Calculated properties

DFT-r2SCAN run on Sr2MgPd3Zn4 in P-4m2 (remark: metallic, and in good metals electrons carry most of the heat) finished: bulk over shear modulus = 3.50, longitudinal sound speed = 3.82 km/s, transverse sound speed = 1.74 km/s, mean sound speed = 1.96 km/s, Debye temperature = 213 K, minimum lattice thermal conductivity = 0.54 W/(m K)
DFT-r2SCAN run on Y6AlSi2 in Immm (remark: metallic, and in good metals electrons carry most of the heat) finished: bulk over shear modulus = 1.56, longitudinal sound speed = 5.13 km/s, transverse sound speed = 3.01 km/s, mean sound speed = 3.34 km/s, Debye temperature = 335 K, minimum lattice thermal conductivity = 0.71 W/(m K)
DFT-r2SCAN run on Sc6SbP3S2 in C2/m (remark: metallic, and in good metals electrons carry most of the heat) finished: bulk over shear modulus = 1.48, longitudinal sound speed = 6.79 km/s, transverse sound speed = 4.05 km/s, mean sound speed = 4.48 km/s, Debye temperature = 495 K, minimum lattice thermal conductivity = 1.1 W/(m K)
DFT-r2SCAN run on MgRu4Sb12 in Im-3 (remark: metallic, and in good metals electrons carry most of the heat) finished: bulk over shear modulus = 3.25, longitudinal sound speed = 4.24 km/s, transverse sound speed = 1.98 km/s, mean sound speed = 2.23 km/s, Debye temperature = 230 K, minimum lattice thermal conductivity = 0.55 W/(m K)
DFT-r2SCAN run on Cu5Au6 in Immm (remark: metallic, and in good metals electrons carry most of the heat) finished: bulk over shear modulus = 6.26, longitudinal sound speed = 3.40 km/s, transverse sound speed = 1.23 km/s, mean sound speed = 1.40 km/s, Debye temperature = 168 K, minimum lattice thermal conductivity = 0.53 W/(m K)
DFT-r2SCAN run on YCu12 in I4/mmm (remark: metallic, and in good metals electrons carry most of the heat) finished: bulk over shear modulus = 2.79, longitudinal sound speed = 4.94 km/s, transverse sound speed = 2.43 km/s, mean sound speed = 2.73 km/s, Debye temperature = 346 K, minimum lattice thermal conductivity = 0.99 W/(m K)
r2SCAN+U run on Sr3TiMo2O9 in C2 finished: bulk over shear modulus = 1.90, longitudinal sound speed = 7.35 km/s, transverse sound speed = 4.09 km/s, mean sound speed = 4.55 km/s, Debye temperature = 582 K, minimum lattice thermal conductivity = 1.6 W/(m K)
DFT-r2SCAN run on YMgNi2Ge2 in P-3m1 (remark: metallic, and in good metals electrons carry most of the heat) finished: bulk over shear modulus = 1.84, longitudinal sound speed = 5.50 km/s, transverse sound speed = 3.09 km/s, mean sound speed = 3.44 km/s, Debye temperature = 404 K, minimum lattice thermal conductivity = 1.0 W/(m K)
r2SCAN+rVV10 run on C11H23FeN2SSi2 in P-1 finished: bulk over shear modulus = 1.98, longitudinal sound speed = 3.42 km/s, transverse sound speed = 1.88 km/s, mean sound speed = 2.09 km/s, Debye temperature = 293 K, minimum lattice thermal conductivity = 0.88 W/(m K)
DFT-r2SCAN run on Ba3InB9O18 in P63/m finished: bulk over shear modulus = 1.88, longitudinal sound speed = 5.11 km/s, transverse sound speed = 2.85 km/s, mean sound speed = 3.17 km/s, Debye temperature = 414 K, minimum lattice thermal conductivity = 1.2 W/(m K)
r2SCAN+rVV10 run on La4BiTe2S in P2/m (remark: metallic, and in good metals electrons carry most of the heat) finished: bulk over shear modulus = 1.92, longitudinal sound speed = 3.96 km/s, transverse sound speed = 2.20 km/s, mean sound speed = 2.45 km/s, Debye temperature = 229 K, minimum lattice thermal conductivity = 0.46 W/(m K)
r2SCAN+U run on TaVO4 in Cmmm finished: bulk over shear modulus = 2.25, longitudinal sound speed = 7.00 km/s, transverse sound speed = 3.70 km/s, mean sound speed = 4.13 km/s, Debye temperature = 551 K, minimum lattice thermal conductivity = 1.6 W/(m K)
DFT-r2SCAN run on Y10Ga3Te3 in P-62m (remark: metallic, and in good metals electrons carry most of the heat) finished: bulk over shear modulus = 1.62, longitudinal sound speed = 4.55 km/s, transverse sound speed = 2.65 km/s, mean sound speed = 2.94 km/s, Debye temperature = 292 K, minimum lattice thermal conductivity = 0.61 W/(m K)
r2SCAN+rVV10 run on C14H32Gd2O28 in P-1 finished: bulk over shear modulus = 1.95, longitudinal sound speed = 4.86 km/s, transverse sound speed = 2.68 km/s, mean sound speed = 2.99 km/s, Debye temperature = 435 K, minimum lattice thermal conductivity = 1.4 W/(m K)
DFT-r2SCAN run on Cu6NbVSe8 in P-42m finished: bulk over shear modulus = 1.60, longitudinal sound speed = 3.63 km/s, transverse sound speed = 2.12 km/s, mean sound speed = 2.35 km/s, Debye temperature = 249 K, minimum lattice thermal conductivity = 0.55 W/(m K)
r2SCAN+U run on Mg6MnCrO8 in P4/mmm (remark: metallic, and in good metals electrons carry most of the heat) finished: bulk over shear modulus = 1.57, longitudinal sound speed = 8.72 km/s, transverse sound speed = 5.12 km/s, mean sound speed = 5.68 km/s, Debye temperature = 791 K, minimum lattice thermal conductivity = 2.3 W/(m K)